When Ti replacing Hf complexed with Si replacing Hf in monoclinic hafnium dioxide (space group #14) (charge +1, spin 1/2, about C1 symmetry, nucleus: O with 3 Hf at 2.06 to 2.16 Å, 2.57 Å from the atom with the most spin) is calculated with HSE06 (remark: a lower, rearranged state exists), the ¹⁷O Fermi contact term is -4.49 MHz, the axial component of the ¹⁷O hyperfine tensor, (A∥ − A_iso)/2 is -2.18 MHz, the ¹⁷O NQCC is -1.03 MHz, the quadrupole asymmetry parameter is 0.56, the spin density integrated over the atom's Voronoi cell is 0.011 electrons and the s-orbital spin population in the atom's PAW sphere is 0.001 electrons.

We ran r²SCAN on magnesium difluoride (space group #136) (rutile-type, (001)[010] shear, all other stress components relaxed) (remark: this method missed its lab check) and found that its ratio of ideal shear strength to shear modulus is 0.291.

We ran optB86b-vdW on r²SCAN geometries on Os replacing Al in AlMo₃ (space group #223) (remark: not checked against measurements) and found that its dissolution energy of Os with elemental bulk Os and Al as reference states is 1.50 eV.

When a Pca2_1 Hf₀.₅Zr₀.₅O₂(111) ferroelectric capacitor with Rh(111) electrodes under short-circuit boundary conditions (6 cation planes thick, ordered alloy, fcc Rh strained to fit the film, abrupt single-domain model, polarization counted from cubic fluorite, with 1/2 O removed for each outermost cation at its top interface, polarized toward the top interface) is calculated with LDA on r²SCAN+rVV10 geometries (remark: the same calculation in HSE06 missed its lab check), the conduction-band offset from the electrode Fermi level (P away from the interface) is 1.68 eV, the n-type SBH (polarization into the interface) is 1.56 eV, the p-type SBH (polarization away from the interface) is 2.29 eV and the p-type SBH (polarization into the interface) is 2.41 eV.

We ran PBEsol on scandium mononitride (space group #225) (stretched along [110], otherwise unconstrained) (remark: not checked against measurements; in r2SCAN an instability sets in before the peak) and found that its nominal tensile strain at the stress maximum is 30 %.

We ran PBEsol on randomly placed Sn atoms on Ta sites in Ta (space group Im-3m) (3.0 per 100 lattice sites) and found that its calculated density is 16.9 g/cc and its relative volume difference from the pristine crystal with the same number of sites (uncertain by 0.5 percentage points or more) is 0.6 %.

We ran LAK on r²SCAN geometries on an O atom (bonded to 1 Ga and 2 Zn; 2.84 Å from the defect) at an O vacancy holding one H (charge -1; as H on metal; the missing O was bonded to 1 In, 1 Ga and 2 Zn; nearest metals Ga at 1.9 Å, Zn at 2.1 Å, In at 2.4 Å, Zn at 2.6 Å and In at 3.3 Å) in amorphous In-Ga-Zn oxide (In:Ga:Zn = 1:1:4) (remark: such values missed their lab check; a learned potential made the glass; it may ionize in a larger cell; metals trap two of the electrons, and in HSE06 such forms are almost never as stable as charge +1) and found that its nuclear quadrupole coupling constant C_Q of ¹⁷O is 5.39 MHz.

We ran HSE06//r²SCAN+rVV10 on the initially bare (0001) surface of α-Al₂O₃ after O → 2 Br exchange at 2.9 O sites per nm² (in-plane supercell area: 1.37 nm2) (remark: a rebuilt layer, which a real surface needn't reach) and found that its shift of the vacuum level from the unmodified surface, relative to the potential deep in the slab is 2.00 eV.

When an added fluorine atom in amorphous Ru₇₀Ta₃₀ (single-cell result, rate-determining transition state of the easiest path percolating through the periodic cell, local environment Ta 2.04, Ta 2.06, Ru 2.24 Å, without zero-point energy) is calculated with r²SCAN (remark: not checked against measurements; the glass itself settled at a site, which makes this unsure; a most stable site has a host atom moved to another place, and a lower one may have been missed; for H in metallic glasses such barriers are mostly above the measured ones; a learned potential made the glass), the activation energy of the diffusion coefficient is 2.11 eV.

When the band of the bend of OH bonded to Si (mixed with the Si-O stretch of OH bonded to Si; motion of the slab's own bonds; one mode per cell) at the reacting site before the step O-H* + Hf(MeCp)2Me(OMe) → O-Hf(MeCp)2Me* + MeOH on α-cristobalite SiO₂(101) slab bearing 4.9 single silanols (≡Si-OH) per square nanometer of surface (slab model with a cell area of 1.6 nm²) is calculated with rev-vdW-DF2 (remark: not checked against measurements), the IR intensity per cell with the field normal to the surface is 17 km/mol.

When WCl₅ adsorbed on the clean p(2×2) Si₀.₅Ge₀.₅(100) surface with buckled dimers (coverage 0.82 per nm², reacted: split into WCl3 (on Ge) and 2 × Cl (on Si), 2 W-Cl bonds opened) is calculated with RPBE-D3//r²SCAN+rVV10 (remark: the same calculation in r2SCAN+rVV10 missed its lab check; one random arrangement of the alloy; other products may be lower), the E_ads for reactive adsorption from the gas phase (negative if exothermic) is -3.01 eV.

When Ca replacing Y in cubic yttrium(III) oxide (charge 0, spin 1/2, on the Y site with 6 O at a mean 2.28 Å, about C1 symmetry, nucleus: O with 3 Y at 2.24 to 2.28 Å and 1 Ca at 2.37 Å, 2.96 Å from the atom with the most spin) is calculated with HSE06 (remark: a lower, rearranged state exists), the ¹⁷O Fermi contact term is -3.01 MHz, the axial component of the ¹⁷O hyperfine tensor, (A∥ − A_iso)/2 is -4.78 MHz, the ¹⁷O NQCC is 0.92 MHz, the quadrupole asymmetry parameter is 0.86, the spin density integrated over the atom's Voronoi cell is 0.027 electrons and the s-orbital spin population in the atom's PAW sphere is 0.001 electrons.

We ran rev-vdW-DF2 on the reaction SiF2I2* → SiFI2* + F* on Ni/Si-terminated NiSi(010) (axes b < a < c) (remark: this method missed its lab check; the path may rise further; only an estimate, as no saddle converged) and found that its barrier height from the adsorbed reactant to the transition state is 0.18 eV and its transition-state energy referenced to the vapour-phase reactant is -0.46 eV.

When gaseous AsCl2(NCO) (name: dichloro(isocyanato)arsine) is calculated with binary-encounter-Bethe (BEB) theory on G0W0 levels//ωB97X-D3(BJ) (remark: not checked against measurements), the electron energy at the peak of the ionisation cross section is 75 eV.

When a vacancy on the In sublattice complexed with Ti replacing In in c-indium sesquioxide (In sites with 6 O ligands, mean bond length 2.18 Å, and 6 O ligands, mean bond length 2.19 Å, net spin moment 2 μB when the charge is +2 and 1 μB when it is +1) is calculated with DD-r²SCAN (remark: the same atoms are lower as another defect; the host also self-traps holes; from an extrapolated curve; such barriers missed their lab check, and real ones can be far lower), the classical hole-capture energy barrier from the crossing of the configuration-coordinate curves, initial charge +1 is 0.00 eV.

We ran LAK on r²SCAN geometries on an O vacancy holding one H (charge 0; as H on metal; the missing O was bonded to 2 Ga and 2 Zn; nearest metals Zn at 1.7 Å, Zn at 2.0 Å, Ga at 2.2 Å, Ga at 2.4 Å and Zn at 3.4 Å) in amorphous InGaZnO₄ (a-InGaZnO₄) (remark: not checked against measurements; a learned potential made the glass; this form is never the stable one in HSE06) and found that its RMS field spread σB of the whole In, Ga and H EPR hyperfine pattern about its center of gravity is 136.5 mT, its residual In, Ga and H hyperfine-induced ESR width without the dominant nucleus (SD of the full spectrum about its centre) is 26.8 mT and its participation ratio P of the spin distribution (~170-atom cell, whole cell = 1) is 0.053.